Calculated properties

crystal, symmetry, functional, bulk modulus [GPa]
V3Cr5, P4/mmm, PET-OMat-S (machine-learned potential), 215